First-principles data

According to r2SCAN+U, Sr3Cr(BO3)3 (R-3) has an average second-order on-site IFC of Sr atoms of 123 N/m, an average second-order on-site IFC of Cr atoms of 362 N/m, an average second-order on-site IFC of B atoms of 608 N/m and an average second-order on-site IFC of O atoms of 309 N/m. According to r2SCAN, zirconium telluride (Zr3Te) (#82) has an average second-order on-site IFC of Zr atoms of 125 N/m and an average second-order on-site IFC of Te atoms of 168 N/m. According to r2SCAN, IrSi3As2 (#1) has an average second-order on-site IFC of Ir atoms of 261 N/m, an average second-order on-site IFC of Si atoms of 214 N/m and an average second-order on-site IFC of As atoms of 208 N/m. According to r2SCAN, magnesium tin fluoride (MgSnF6) (#148) has an average second-order on-site IFC of Mg atoms of 187 N/m, an average second-order on-site IFC of Sn atoms of 584 N/m and an average second-order on-site IFC of F atoms of 146 N/m. According to r2SCAN, silver iridium sulfide (AgIrS2) (#11) has an average second-order on-site IFC of Ag atoms of 79 N/m, an average second-order on-site IFC of Ir atoms of 352 N/m and an average second-order on-site IFC of S atoms of 221 N/m. According to r2SCAN, RuAl2 intermetallic (#70) has an average second-order on-site IFC of Ru atoms of 240 N/m and an average second-order on-site IFC of Al atoms of 172 N/m. At the r2SCAN level, painite (CaAl9ZrO15(BO3)) shows an average second-order on-site IFC of Ca atoms of 122 N/m, an average second-order on-site IFC of Al atoms of 338 N/m, an average second-order on-site IFC of Zr atoms of 441 N/m, an average second-order on-site IFC of B atoms of 661 N/m and an average second-order on-site IFC of O atoms of 301 N/m. At the r2SCAN+U level, BiCo2BP2O10 (#11) shows an average second-order on-site IFC of Bi atoms of 215 N/m, an average second-order on-site IFC of Co atoms of 163 N/m, an average second-order on-site IFC of B atoms of 461 N/m, an average second-order on-site IFC of P atoms of 1000 N/m and an average second-order on-site IFC of O atoms of 344 N/m. According to r2SCAN, Zn4MnOS4 (Cm) has an average second-order on-site IFC of Zn atoms of 116 N/m, an average second-order on-site IFC of Mn atoms of 128 N/m, an average second-order on-site IFC of O atoms of 149 N/m and an average second-order on-site IFC of S atoms of 156 N/m. At the r2SCAN level, Gd2O2Se (#164) shows an average second-order on-site IFC of Gd atoms of 198 N/m, an average second-order on-site IFC of O atoms of 148 N/m and an average second-order on-site IFC of Se atoms of 109 N/m. At the r2SCAN+rVV10 level, Sn5Se4 (P21/c) shows an average second-order on-site IFC of Sn atoms of 81 N/m and an average second-order on-site IFC of Se atoms of 83 N/m. According to r2SCAN, uranium rhenium silicide (U4Re7Si6) (#229) has an average second-order on-site IFC of U atoms of 197 N/m, an average second-order on-site IFC of Re atoms of 257 N/m and an average second-order on-site IFC of Si atoms of 187 N/m. According to r2SCAN, Cs2PaF7 (C2/c) has an average second-order on-site IFC of Cs atoms of 37 N/m, an average second-order on-site IFC of Pa atoms of 491 N/m and an average second-order on-site IFC of F atoms of 92 N/m. At the r2SCAN level, MnInCrS4 (Imma) shows an average second-order on-site IFC of Mn atoms of 104 N/m, an average second-order on-site IFC of In atoms of 137 N/m, an average second-order on-site IFC of Cr atoms of 173 N/m and an average second-order on-site IFC of S atoms of 131 N/m. According to r2SCAN, barium strontium rhodium oxide (BaSr2RhO5) (#71) has an average second-order on-site IFC of Ba atoms of 73 N/m, an average second-order on-site IFC of Sr atoms of 141 N/m, an average second-order on-site IFC of Rh atoms of 509 N/m and an average second-order on-site IFC of O atoms of 144 N/m. At the r2SCAN+U level, sodium chromium fluoride (Na2CrF4) (#14) shows an average second-order on-site IFC of Na atoms of 55 N/m, an average second-order on-site IFC of Cr atoms of 259 N/m and an average second-order on-site IFC of F atoms of 93 N/m.